Simulation summary

ytterbium nickel borocarbide (I4/mmm), (100) slab, 6.9 Å film by r2SCAN meta-GGA → electron work function 4.00 eV